Simulation summary

| compound | case | functional | remark | result |
|---|---|---|---|---|
| a Ga dangling bond (backed by three N) near the interface of Si3N4 on the polar faces of GaN | 0.6 Å into the GaN from interface 1, the Ga face, (0001), of GaN against Si3N4 | HSE06 | one site in one model; a metastable level; the defect moves or rebonds away from this site; this method failed its lab check on Si and SiC | transition level above valence band of GaN (0/-1) 2.22 eV |
| ClF3 on O-precovered Ru(0001) (quarter monolayer, hcp hollows, 2×2 periodicity) | 0.99 intact molecules per nm² | r2SCAN+rVV10 | partly dissociated, with a bond stretched by over 18%; at best metastable, as a reacted form is lower in r2SCAN+rVV10 | net Bader charge on the adsorbate -0.29 e; work function change on adsorption 0.35 eV |
| the gas-phase dissociative electron attachment e⁻ + IrBr(CO) → Ir(CO)⁻ + Br | - | CCSD(T)//ωB97X-D3(BJ) | not checked against measurements | thermochemical threshold energy at 0 K 1.32 eV |
| amorphous In-Ga oxide (In:Ga = 1:5) | O atom (bonded to 3 Ga; 3.21 Å from the defect) at interstitial H (charge -1; as a hydroxyl; nearest metals Ga at 2.6 Å, Ga at 2.6 Å, Ga at 2.7 Å, Ga at 2.8 Å and Ga at 2.8 Å) | r2SCAN | such values missed their lab check; a learned potential made the glass; metals trap two of the electrons, and in HSE06 such forms are almost never as stable as charge +1; includes a lasting rearrangement of the glass | quadrupole coupling C_Q of ¹⁷O 4.67 MHz; field-gradient asymmetry η 0.47 |
| amorphous InGaZnO4 generated with a cooling rate of 3 K/ps | O atom (bonded to 2 In and 1 Ga; 3.02 Å from the defect) at an O vacancy holding two H (charge +2; as one H on metal and a hydroxyl; the missing O was bonded to 2 In and 1 Zn; nearest metals In at 2.1 Å, Zn at 2.1 Å, In at 2.2 Å, Ga at 2.9 Å and Zn at 3.4 Å) | r2SCAN | not checked against measurements; a learned potential made the glass; without the cell's charged background, about 0.2 eV higher per unit of positive charge; with the core hole its sign may differ | initial-state O 1s binding-energy shift (relative to its element's mean in the defect-free film) 0.05 eV; initial-state O 1s binding-energy shift (relative to the same atom without the defect) 0.46 eV |
| HfO2/In-terminated InAs(001) | model's 2 O atoms bonded to one Hf and one In in the amorphous HfO2 in a stack | PBEsol on HSE06 geometries | atoms' shifts narrowly missed their lab check; one small model of the interface | mean initial-state O 1s binding-energy shift (relative to the mean line inside the amorphous HfO2) -0.62 eV; lowest initial-state O 1s binding-energy shift (relative to the mean line inside the amorphous HfO2) -0.71 eV; highest initial-state O 1s binding-energy shift (relative to the mean line inside the amorphous HfO2) -0.53 eV |
| hydroxyl-covered (0001) face of alpha-Al2O3 bearing 15.3 bridged OH groups per square nanometre | surface O atom (bonded to 2 Al, and to Si of the adsorbate; accepting an H bond from O; 0.2 Å above the adsorbate-free surface's top heavy atom) beside the adsorbed product of the step O-H* + SiHCl3 → O-SiHCl2* + HCl, θ = 0.73 nm⁻² | r2SCAN on r2SCAN+rVV10 geometries | the product may have lower forms | Bader charge of O (ground state) -1.62 e; Bader charge of O (with the core hole, counting its charge) -0.93 e |
| hydroxylated (-111) surface of monoclinic ZrO2, with 4.5 bridging OH groups per nm² | reaction O-H* + HfCp(OMe)3 → O-Hf(OMe)3* + CpH (HfCp(OMe)3 = (cyclopentadienyl)trimethoxohafnium), 10 Pa gas pressure, 1.33 nm² cell | transition-state theory on HSE06-D3(BJ)//r2SCAN+rVV10 | r2SCAN+rVV10 missed its lab check on sticking probabilities; includes a rearrangement of the surface | Arrhenius activation energy of the reaction from the adsorbed state (250 °C) 0.70 eV; log10 of the rate constant of the reaction from the adsorbed state in s⁻¹ (250 °C) 7.6 |